First-principles data

the gas-phase protolysis TiBr4 + N2H4 → Ti(NH2NH)Br3 + HBr was studied in transition-state theory with Eckart tunneling on ωB97M-V//ωB97X-D3(BJ) (remark: this method missed its lab check on rates; one step's saddle wasn't found in DFT), where its log10 of the high-pressure-limit rate constant (cm³ molecule⁻¹ s⁻¹) at 100 °C equals -12.9, its log10 of the high-pressure-limit rate constant (cm³ molecule⁻¹ s⁻¹) at 200 °C equals -13.1, its log10 of the high-pressure-limit rate constant (cm³ molecule⁻¹ s⁻¹) at 300 °C equals -13.2 and its log10 of the high-pressure-limit rate constant (cm³ molecule⁻¹ s⁻¹) at 400 °C equals -13.2.

Within transition-state theory with Eckart tunneling on ωB97M-V//ωB97X-D3(BJ), the reaction of MoOCl4 with N2H4 to form MoO(NH2NH)Cl3 and HCl in the gas phase (remark: this method missed its lab check on rates; overstated, as the saddle lies below the reactants) is found to have a log10 of the high-pressure-limit rate constant (cm³ molecule⁻¹ s⁻¹) at 100 °C of -10.0, a log10 of the high-pressure-limit rate constant (cm³ molecule⁻¹ s⁻¹) at 200 °C of -10.9, a log10 of the high-pressure-limit rate constant (cm³ molecule⁻¹ s⁻¹) at 300 °C of -11.5 and a log10 of the high-pressure-limit rate constant (cm³ molecule⁻¹ s⁻¹) at 400 °C of -12.0.

Within transition-state theory with Eckart tunneling on PBE0-D3(BJ)//ωB97X-D3(BJ), the gas-phase oxidative addition Ir(acac)(CO) + N2H4 → Ir(acac)(NH2)2(CO) (acac: acetylacetonate) (remark: the same calculation in ωB97M-V missed its lab check on rates; spin-contaminated; may be far slower at low pressure) is found to have a log10 of the high-pressure-limit rate constant (cm³ molecule⁻¹ s⁻¹) at 100 °C of -15.3, a log10 of the high-pressure-limit rate constant (cm³ molecule⁻¹ s⁻¹) at 200 °C of -15.1, a log10 of the high-pressure-limit rate constant (cm³ molecule⁻¹ s⁻¹) at 300 °C of -14.9 and a log10 of the high-pressure-limit rate constant (cm³ molecule⁻¹ s⁻¹) at 400 °C of -14.8.

the reaction of WOCl4 with HI to form WOCl3I and HCl in the gas phase was studied in transition-state theory with Eckart tunneling on PW6B95-D3(BJ)//ωB97X-D3(BJ) (remark: the same calculation in ωB97M-V missed its lab check on rates), where its log10 of the high-pressure-limit rate constant (cm³ molecule⁻¹ s⁻¹) at 100 °C equals -19.8, its log10 of the high-pressure-limit rate constant (cm³ molecule⁻¹ s⁻¹) at 200 °C equals -18.4, its log10 of the high-pressure-limit rate constant (cm³ molecule⁻¹ s⁻¹) at 300 °C equals -17.5 and its log10 of the high-pressure-limit rate constant (cm³ molecule⁻¹ s⁻¹) at 400 °C equals -16.8.

Within transition-state theory with Eckart tunneling on PW6B95-D3(BJ)//ωB97X-D3(BJ), the formation of ZnCl and SiH3Cl from ZnCl2 and SiH3 via gas-phase abstraction is found to have a log10 of the high-pressure-limit rate constant (cm³ molecule⁻¹ s⁻¹) at 100 °C of -12.4, a log10 of the high-pressure-limit rate constant (cm³ molecule⁻¹ s⁻¹) at 200 °C of -12.3, a log10 of the high-pressure-limit rate constant (cm³ molecule⁻¹ s⁻¹) at 300 °C of -12.3 and a log10 of the high-pressure-limit rate constant (cm³ molecule⁻¹ s⁻¹) at 400 °C of -12.2.

the gas-phase reaction Si(CH3)3(NHSi(CH3)3) + cyclo[NHSiH2NHSiH2] → Si(CH3)3(cyclo[NSiH2NHSiH2]) + Si(CH3)3(NH2) (second reactant: a molecular model of a silazane ring of two Si; surface modeled: silicon nitride) was studied in transition-state theory with Eckart tunneling on PBE0-D3(BJ)//ωB97X-D3(BJ) (remark: not checked against measurements; a structure keeps a stray imaginary mode), where its log10 of the high-pressure-limit rate constant (cm³ molecule⁻¹ s⁻¹) at 100 °C equals -34.8, its log10 of the high-pressure-limit rate constant (cm³ molecule⁻¹ s⁻¹) at 200 °C equals -30.9, its log10 of the high-pressure-limit rate constant (cm³ molecule⁻¹ s⁻¹) at 300 °C equals -28.4 and its log10 of the high-pressure-limit rate constant (cm³ molecule⁻¹ s⁻¹) at 400 °C equals -26.6.

the gas-phase ligand exchange WH2Cp2 + AlH3 → WH3Cp + AlH2Cp was studied in transition-state theory with Eckart tunneling on ωB97M-V//ωB97X-D3(BJ) (remark: not checked against measurements; in ωB97M-V at 300 °C it's limited by the products' separation, so only an upper bound; a ground state's spin is unsure; one step's saddle wasn't found in DFT; needs a change of spin, so may be far slower; strong spin-orbit coupling is left out), where its log10 of the high-pressure-limit rate constant (cm³ molecule⁻¹ s⁻¹) for the singlet pathway at 100 °C equals -38.4, its log10 of the high-pressure-limit rate constant (cm³ molecule⁻¹ s⁻¹) for the singlet pathway at 200 °C equals -31.2, its log10 of the high-pressure-limit rate constant (cm³ molecule⁻¹ s⁻¹) for the singlet pathway at 300 °C equals -26.6 and its log10 of the high-pressure-limit rate constant (cm³ molecule⁻¹ s⁻¹) for the singlet pathway at 400 °C equals -23.3.

the gas-phase silylation reaction Ta(CH3)3Cl2 + SiH4 → Ta(SiH3)(CH3)3Cl + HCl was studied in transition-state theory with Eckart tunneling on r2SCAN-D4//ωB97X-D3(BJ) (remark: not checked against measurements), where its log10 of the high-pressure-limit rate constant (cm³ molecule⁻¹ s⁻¹) at 100 °C equals -39.2, its log10 of the high-pressure-limit rate constant (cm³ molecule⁻¹ s⁻¹) at 200 °C equals -33.5, its log10 of the high-pressure-limit rate constant (cm³ molecule⁻¹ s⁻¹) at 300 °C equals -29.8 and its log10 of the high-pressure-limit rate constant (cm³ molecule⁻¹ s⁻¹) at 400 °C equals -27.1.

the vapor-phase conversion of TaI5 and Al(C2H5)3 into Ta(C2H5)I4 and Al(C2H5)2I by exchange of ligands was studied in transition-state theory with Eckart tunneling on ωB97M-V//ωB97X-D3(BJ) (remark: not checked against measurements; overstated, as the saddle lies below the reactants), where its log10 of the high-pressure-limit rate constant (cm³ molecule⁻¹ s⁻¹) at 100 °C equals -12.2, its log10 of the high-pressure-limit rate constant (cm³ molecule⁻¹ s⁻¹) at 200 °C equals -13.1, its log10 of the high-pressure-limit rate constant (cm³ molecule⁻¹ s⁻¹) at 300 °C equals -13.7 and its log10 of the high-pressure-limit rate constant (cm³ molecule⁻¹ s⁻¹) at 400 °C equals -14.1.

the addition VOCl3(g) + HCl(g) → V(OH)Cl4(g) was studied in transition-state theory with Eckart tunneling on PBE0-D3(BJ)//ωB97X-D3(BJ) (remark: not checked against measurements; may be far slower at low pressure), where its log10 of the high-pressure-limit rate constant (cm³ molecule⁻¹ s⁻¹) at 100 °C equals -27.4, its log10 of the high-pressure-limit rate constant (cm³ molecule⁻¹ s⁻¹) at 200 °C equals -24.4, its log10 of the high-pressure-limit rate constant (cm³ molecule⁻¹ s⁻¹) at 300 °C equals -22.4 and its log10 of the high-pressure-limit rate constant (cm³ molecule⁻¹ s⁻¹) at 400 °C equals -21.0.

the gas-phase ligand exchange MoCl4 + SiH(CH3)3 → MoHCl3 + SiCl(CH3)3 was studied in transition-state theory with Eckart tunneling on PW6B95-D3(BJ)//ωB97X-D3(BJ) (remark: not checked against measurements), where its log10 of the high-pressure-limit rate constant (cm³ molecule⁻¹ s⁻¹) at 100 °C equals -24.2, its log10 of the high-pressure-limit rate constant (cm³ molecule⁻¹ s⁻¹) at 200 °C equals -22.3, its log10 of the high-pressure-limit rate constant (cm³ molecule⁻¹ s⁻¹) at 300 °C equals -21.0 and its log10 of the high-pressure-limit rate constant (cm³ molecule⁻¹ s⁻¹) at 400 °C equals -20.0.

Within transition-state theory with Eckart tunneling on PW6B95-D3(BJ)//ωB97X-D3(BJ), the gas-phase silylation SiH2Cl2 + SiH2Cl2 → SiH2ClSiHCl2 + HCl (remark: not checked against measurements) is found to have a log10 of the high-pressure-limit rate constant (cm³ molecule⁻¹ s⁻¹) at 100 °C of -46.7, a log10 of the high-pressure-limit rate constant (cm³ molecule⁻¹ s⁻¹) at 200 °C of -39.8, a log10 of the high-pressure-limit rate constant (cm³ molecule⁻¹ s⁻¹) at 300 °C of -35.3 and a log10 of the high-pressure-limit rate constant (cm³ molecule⁻¹ s⁻¹) at 400 °C of -32.1.

the addition MoOF4(g) + NH3(g) → Mo(NH2)(OH)F4(g) was studied in transition-state theory with Eckart tunneling on CCSD(T)//ωB97X-D3(BJ) (ωB97X-V for some structures) (remark: not checked against measurements; may be far slower at low pressure; its basis overbinds saddles with such heavy atoms, so the barrier is probably too low), where its log10 of the high-pressure-limit rate constant (cm³ molecule⁻¹ s⁻¹) at 100 °C equals -35.1, its log10 of the high-pressure-limit rate constant (cm³ molecule⁻¹ s⁻¹) at 200 °C equals -30.5, its log10 of the high-pressure-limit rate constant (cm³ molecule⁻¹ s⁻¹) at 300 °C equals -27.5 and its log10 of the high-pressure-limit rate constant (cm³ molecule⁻¹ s⁻¹) at 400 °C equals -25.3.

the gas-phase abstraction MoF5 + CH3 → MoF4 + CH3F was studied in transition-state theory with Eckart tunneling on CCSD(T)//ωB97X-D3(BJ) (remark: not checked against measurements; a large T1 diagnostic; its basis overbinds saddles with such heavy atoms, so the barrier is probably too low), where its log10 of the high-pressure-limit rate constant (cm³ molecule⁻¹ s⁻¹) at 100 °C equals -21.3, its log10 of the high-pressure-limit rate constant (cm³ molecule⁻¹ s⁻¹) at 200 °C equals -19.4, its log10 of the high-pressure-limit rate constant (cm³ molecule⁻¹ s⁻¹) at 300 °C equals -18.2 and its log10 of the high-pressure-limit rate constant (cm³ molecule⁻¹ s⁻¹) at 400 °C equals -17.3.

the gas-phase oxidative addition IrCp(CO) + CH4 → IrH(CH3)Cp(CO) was studied in transition-state theory with Eckart tunneling on ωB97M-V//ωB97X-D3(BJ) (remark: this method missed its lab check on rates; needs a change of spin, so may be far slower; may be far slower at low pressure; a path in another spin may be far faster; strong spin-orbit coupling is left out), where its base-10 logarithm of the bimolecular rate constant in cm³ molecule⁻¹ s⁻¹ for the triplet path at 100 °C in the high-pressure limit equals -32.3, its base-10 logarithm of the bimolecular rate constant in cm³ molecule⁻¹ s⁻¹ for the triplet path at 200 °C in the high-pressure limit equals -28.1, its base-10 logarithm of the bimolecular rate constant in cm³ molecule⁻¹ s⁻¹ for the triplet path at 300 °C in the high-pressure limit equals -25.2 and its base-10 logarithm of the bimolecular rate constant in cm³ molecule⁻¹ s⁻¹ for the triplet path at 400 °C in the high-pressure limit equals -23.1.

the gas-phase oxidative addition MoHCp(CO)2 + NH3 → MoH2(NH2)Cp(CO)2 was studied in transition-state theory with Eckart tunneling on PBE0-D3(BJ)//ωB97X-D3(BJ) (remark: the same calculation in ωB97M-V missed its lab check on rates; may be far slower at low pressure; the pair may be trapped as a complex), where its log10 of the high-pressure-limit rate constant (cm³ molecule⁻¹ s⁻¹) at 100 °C equals -16.8, its log10 of the high-pressure-limit rate constant (cm³ molecule⁻¹ s⁻¹) at 200 °C equals -16.1, its log10 of the high-pressure-limit rate constant (cm³ molecule⁻¹ s⁻¹) at 300 °C equals -15.7 and its log10 of the high-pressure-limit rate constant (cm³ molecule⁻¹ s⁻¹) at 400 °C equals -15.3.

the insertion channel of the gas-phase SiCl2 + SiH2Cl2 reaction leading to SiHCl2SiHCl2 was studied in transition-state theory with Eckart tunneling on PBE0-D3(BJ)//ωB97X-D3(BJ) (remark: the same calculation in ωB97M-V missed its lab check on rates; may be far slower at low pressure), where its log10 of the high-pressure-limit rate constant (cm³ molecule⁻¹ s⁻¹) at 100 °C equals -21.2, its log10 of the high-pressure-limit rate constant (cm³ molecule⁻¹ s⁻¹) at 200 °C equals -19.8, its log10 of the high-pressure-limit rate constant (cm³ molecule⁻¹ s⁻¹) at 300 °C equals -18.8 and its log10 of the high-pressure-limit rate constant (cm³ molecule⁻¹ s⁻¹) at 400 °C equals -18.1.

the gas-phase reaction MoO2Br2 + cyclo[OSiH2OSiH2OSiH2OSiH2] → MoO2(OSiH2OSiH2OSiH2OSiH2Br)Br (second reactant: a molecular model of a siloxane ring of four Si; surface modeled: silica) was studied in transition-state theory with Eckart tunneling on PBE0-D3(BJ)//ωB97X-D3(BJ) (remark: not checked against measurements), where its log10 of the high-pressure-limit rate constant (cm³ molecule⁻¹ s⁻¹) at 100 °C equals -29.0, its log10 of the high-pressure-limit rate constant (cm³ molecule⁻¹ s⁻¹) at 200 °C equals -26.3, its log10 of the high-pressure-limit rate constant (cm³ molecule⁻¹ s⁻¹) at 300 °C equals -24.5 and its log10 of the high-pressure-limit rate constant (cm³ molecule⁻¹ s⁻¹) at 400 °C equals -23.2.

Within transition-state theory with Eckart tunneling on ωB97M-V//ωB97X-D3(BJ), W(CO)5 + NH3 → WH(NH2)(CO)5 (gas phase, oxidative addition) (remark: this method missed its lab check on rates; may be far slower at low pressure; the pair may be trapped as a complex) is found to have a log10 of the high-pressure-limit rate constant (cm³ molecule⁻¹ s⁻¹) at 100 °C of -23.9, a log10 of the high-pressure-limit rate constant (cm³ molecule⁻¹ s⁻¹) at 200 °C of -21.6, a log10 of the high-pressure-limit rate constant (cm³ molecule⁻¹ s⁻¹) at 300 °C of -20.0 and a log10 of the high-pressure-limit rate constant (cm³ molecule⁻¹ s⁻¹) at 400 °C of -18.9.

Within transition-state theory with Eckart tunneling on ωB97M-V//ωB97X-D3(BJ), the formation of MoOF3 and SiCl3F from MoOF4 and SiCl3 via gas-phase abstraction (remark: not checked against measurements; part of the path wasn't followed, so the barrier may be higher; overstated, as the saddle lies below the reactants) is found to have a log10 of the high-pressure-limit rate constant (cm³ molecule⁻¹ s⁻¹) at 100 °C of -13.9, a log10 of the high-pressure-limit rate constant (cm³ molecule⁻¹ s⁻¹) at 200 °C of -14.1, a log10 of the high-pressure-limit rate constant (cm³ molecule⁻¹ s⁻¹) at 300 °C of -14.2 and a log10 of the high-pressure-limit rate constant (cm³ molecule⁻¹ s⁻¹) at 400 °C of -14.3.

Within transition-state theory with Eckart tunneling on PW6B95-D3(BJ)//ωB97X-D3(BJ) (ωB97X-V for some structures), the addition WOCl4(g) + CH3OH(g) → W(CH3O)(OH)Cl4(g) (remark: not checked against measurements; may be far slower at low pressure) is found to have a log10 of the high-pressure-limit rate constant (cm³ molecule⁻¹ s⁻¹) at 100 °C of -22.8, a log10 of the high-pressure-limit rate constant (cm³ molecule⁻¹ s⁻¹) at 200 °C of -21.2, a log10 of the high-pressure-limit rate constant (cm³ molecule⁻¹ s⁻¹) at 300 °C of -20.0 and a log10 of the high-pressure-limit rate constant (cm³ molecule⁻¹ s⁻¹) at 400 °C of -19.1.

the vapor-phase conversion of SiH(CH3)3 and AlH3 into SiH2(CH3)2 and AlH2(CH3) by exchange of ligands was studied in transition-state theory with Eckart tunneling on PW6B95-D3(BJ)//ωB97X-D3(BJ) (remark: not checked against measurements), where its log10 of the high-pressure-limit rate constant (cm³ molecule⁻¹ s⁻¹) at 100 °C equals -23.7, its log10 of the high-pressure-limit rate constant (cm³ molecule⁻¹ s⁻¹) at 200 °C equals -21.6, its log10 of the high-pressure-limit rate constant (cm³ molecule⁻¹ s⁻¹) at 300 °C equals -20.2 and its log10 of the high-pressure-limit rate constant (cm³ molecule⁻¹ s⁻¹) at 400 °C equals -19.2.

Within transition-state theory with Eckart tunneling on ωB97M-V//ωB97X-D3(BJ), the gas-phase silylation reaction B(CH3)3 + SiH4 → CH3B(CH3)SiH3 + CH4 (remark: not checked against measurements) is found to have a log10 of the high-pressure-limit rate constant (cm³ molecule⁻¹ s⁻¹) at 100 °C of -32.2, a log10 of the high-pressure-limit rate constant (cm³ molecule⁻¹ s⁻¹) at 200 °C of -28.2, a log10 of the high-pressure-limit rate constant (cm³ molecule⁻¹ s⁻¹) at 300 °C of -25.5 and a log10 of the high-pressure-limit rate constant (cm³ molecule⁻¹ s⁻¹) at 400 °C of -23.5.

the vapor-phase conversion of TiF4 and SiH2I2 into TiF3I and SiH2FI by exchange of ligands was studied in transition-state theory with Eckart tunneling on r2SCAN-D4//ωB97X-D3(BJ) (remark: not checked against measurements), where its log10 of the high-pressure-limit rate constant (cm³ molecule⁻¹ s⁻¹) at 100 °C equals -23.2, its log10 of the high-pressure-limit rate constant (cm³ molecule⁻¹ s⁻¹) at 200 °C equals -21.3, its log10 of the high-pressure-limit rate constant (cm³ molecule⁻¹ s⁻¹) at 300 °C equals -20.1 and its log10 of the high-pressure-limit rate constant (cm³ molecule⁻¹ s⁻¹) at 400 °C equals -19.2.